Computed values

- bcc Mo Σ11 (332)[1-10] symmetric tilt grain boundary containing F, one solute atom per 0.93 nm²: GGA-PBEsol (remark: only its sign in r2SCAN was checked against measurements) Rice-Wang change in the work of separation per solute atom (negative if embrittling) (solute at its most stable site on either fracture surface) -3.40 eV